L12 SnPt3, -2% biaxial strain in the (001) plane
functional: hybrid DFT (HSE06)
lowest optical phonon at the zone centre (negative if imaginary): 91.25 cm⁻¹